{"compound": "orthorhombic Cu3Au2", "space_group": "No. 71", "method": "HSE06 hybrid DFT", "average DOS within approximately ±0.2 eV of the Fermi level [states/eV per atom]": 0.227}
{"compound": "monoclinic Sn3Ca2O8", "space_group": "No. 12", "system": "tantalum incorporated on the tin sublattice (site 1 of 2), 1 in 6", "method": "HSE06 hybrid DFT", "calculated largest energy gap near the Fermi level [eV]": 3.879, "calculated energy of the lowest unoccupied state relative to the highest occupied state [eV]": 0.000}
{"compound": "tetragonal CuY2Ca", "space_group": "No. 123", "system": "(1 1 0) facet, 12.4 Å film", "method": "DFT (PBEsol)", "surface energy [J/m2]": 0.8}
{"compound": "rhombohedral InNa3Cl6", "space_group": "No. 148", "system": "tellurium incorporated on the chlorine sublattice, 1 in 18", "method": "HSE06 hybrid DFT", "energy of substitution [eV]": 3.0}
{"compound": "tetragonal NiTe", "space_group": "No. 87", "system": "(1 0 0) facet, 4.5 Å film", "method": "PET-OMat-S (machine-learned potential)", "surface energy [J/m2]": 0.4}
{"compound": "tetragonal AlGa6Y", "space_group": "No. 123", "system": "neutral aluminum vacancy, 64-atom cell", "method": "HSE06 hybrid DFT", "average DOS within approximately ±0.4 eV of the Fermi level [states/eV per atom]": 0.348}
{"compound": "orthorhombic Ni3Ru4Mo", "space_group": "No. 25", "method": "PBEsol+DMFT", "largest screened d-shell local moment in the paramagnetic phase [Bohr magnetons]": 0.205, "maximum equal-time d-shell moment [Bohr magnetons]": 1.757}
{"compound": "orthorhombic CrInO3", "space_group": "No. 62", "system": "(0 0 1) facet, 5.2 Å film", "method": "HSE06 hybrid DFT", "remark": "not the ground state", "⟨d_NN⟩ [Å]": 1.959, "film thickness (nucleus to nucleus) [Å]": 4.200, "shortest nearest-neighbor distance [Å]": 1.899}